Computed values

When interstitial-type O defect near the boundary of non-crystalline Al$_{2}$O$_{3}$ on non-crystalline In$_{3}$GaZn$_{2}$O$_{8}$ (5.6 Å into the amorphous Al2O3 from interface 1, bonded to 1 Al + 1 O at charge 0, bonded to 3 Al at charge -2) is calculated with HISS (remark: one site in one model; shallow levels aren't counted), the stable charge with the Fermi level at the VBM of amorphous In3GaZn2O8 is 0.00 e and the stable charge with the Fermi level at the CBM of amorphous In3GaZn2O8 is -2 e.